Computed values

compound & space group & method & mean altermagnetic spin-splitting energy calculated with the HSE06 hybrid functional [eV] \\
\hline
MnPS3 & C2/m & a test of r2SCAN+rVV10's magnetic order (no splitting calculated) & 0.000 \\
Cr2HF7 & I4_1md & a study of an altermagnet's splitting in HSE06 (with r2SCAN+U's k-mesh correction) & 0.038 \\